Calculated properties

When the (110) facet of aluminum selenide (Al2Se3) (Imm2) (18.1 Å thick) is calculated with HSE06, the computed minimum direct band gap is 2.990 eV. When bulk Al2Se3 (wurtzite, P63mc) is measured, the band gap is 3.1 eV (298 K). When Ag2 Ge1 S2 Se1 (Cmc2_1) is calculated with HSE06, the unit-cell parameter a is 12.03 Å, the length of lattice vector b is 7.151 Å, the lattice parameter c is 6.654 Å, the ρ is 5.005 g cm⁻³, the average nearest-neighbor distance ⟨dNN⟩ is 2.342 Å and the minimum distance between any two atoms is 2.183 Å. When the (101) facet of Co4 Fe5 Pd1 (P4/m) (10.4 Å thick) is calculated with r2SCAN (remark: doubtful), the spin polarisation in the vicinity of the Fermi level is -52.38 %. When the (110) facet of Ba1 La3 (P4/mmm) (13.1 Å thick) is calculated with HSE06, the near-Fermi-level density of states (DOS, window half-width ≈ 0.2 eV) is 1.451 states/eV per atom. We ran r2SCAN on a Li_Ag center in Ag1 Ca4 Mg1 (P4/mmm) (on 1 of 4 sublattice sites) and found that its substitutional energy is 0.60 eV. We ran HSE03 on the (100) facet of Al1 As1 In4 P4 (I-4m2) (6.2 Å thick) and found that its computed minimum direct band gap is 1.310 eV. When Pd4 S3 Se5 (R3) is calculated with PBEsol, the near-Fermi-level density of states (DOS, window half-width ≈ 0.4 eV) is 0.585 states/eV per atom. We ran HSE06 on a Sc_Cu center (site 1 of 2) in kesterite-type CZTS (on 1 of 8 sublattice sites) (remark: doubtful: it includes the strain energy of another functional's geometry) and found that its substitutional energy is -0.60 eV. We ran r2SCAN on a Re_Al center (site 2 of 2) in D022 vanadium trialuminide (I4/mmm) (on 1 of 27 sublattice sites) and found that its unit-cell parameter a is 3.758 Å, its lattice parameter c is 8.196 Å, its mean dopant–neighbour distance over the 12 closest atoms is 2.705 Å and its volumetric strain based on volume per atom is 0.202 %. We ran rVV10 on an I_S center (next to 2 Pd and 1 S) in Pd1 Pt1 S4 (P2_1/c) (I doping level: 6.25%) and found that its total spin magnetic moment of the cell is 1 μB and its maximum local spin moment is 0.377 μB. We ran r2SCAN+rVV10 on the (001) facet of Mn4 Nb1 P2 (P4_2/mnm) (5.4 Å thick) and found that its work function φ is 4.62 eV. When a sheet of Ge8SeS3Te4 is calculated with LDA (remark: doubtful: it includes the strain energy of another functional's geometry), the mixing energy relative to isostructural Ge2SeTe and Ge2STe sheets is -0.596 meV per atom. We ran r2SCAN+D3(BJ) on Bi substituting for Te in VTeSe4 (C2/m) (1 in 6) and found that its substitutional energy is -0.42 eV. When the (11-20) surface of In4NP3 (P3m1) (10.0 Å film) is calculated with BEEF-vdW, the conduction band minimum below the vacuum level is 4.81 eV. We ran r2SCAN on P3 Tc1 (Pnma) and found that its unit-cell parameter a is 15.39 Å, its length of lattice vector b is 3.118 Å, its lattice parameter c is 5.140 Å, its ρ is 5.140 g cm⁻³, its average nearest-neighbor distance ⟨dNN⟩ is 2.247 Å and its minimum distance between any two atoms is 2.205 Å. When a V_Cu⁰ center (next to 2 Au and 10 Cu) in Au1 Cu5 (P-62m) (36-site supercell, μ_Cu at the Cu-rich limit) is calculated with r2SCAN (remark: doubtful), the ΔEf is 0.85 eV. We ran MACE-MPA-0 (machine-learned potential) on a Zr_Al center in C54 RuAl2 (on 1 of 16 sublattice sites) and found that its substitutional energy is 0.97 eV. When Ba2FeNbO6 (Fm-3m) is calculated with PBEsol+DMFT (remark: not the ground state), the maximum dynamically screened moment of a d shell in the paramagnetic state is 4.703 μB and the largest instantaneous d-shell moment m_inst is 4.731 μB. We ran r2SCAN on a Sb_Si center in silica (SiO2) (I-42d) (on 1 of 16 sublattice sites) and found that its computed largest Eg near the Fermi energy is 2.943 eV and its computed gap between the highest occupied and lowest unoccupied levels is 0.845 eV. In the lab, undoped SiO2 (amorphous, fused silica) shows a band gap of 9.0 eV (298 K). When a sheet of Sn2PtSe6 (R-3) (1 layer) is calculated with HSEsol, the computed band gap is 2.08 eV. When a Pd_Au center in Au1 V5 (Cmmm) (on 1 of 4 sublattice sites) is calculated with TM, the near-Fermi-level density of states (DOS, window half-width ≈ 0.4 eV) is 1.026 states/eV per atom. When the (010) surface of NiSn2 (Pnma) (6.0 Å film) is calculated with HISS, the work function φ is 4.36 eV. When the (001) surface of LiCl (P42/mnm) (11.8 Å film) is calculated with PBEsol, the conduction band minimum below the vacuum level is 1.63 eV. When Fe6 Ga1 Mn1 (P-6m2) is calculated with LDA (remark: doubtful: it includes the strain energy of another functional's geometry), the formation energy per atom is -0.06 eV per atom.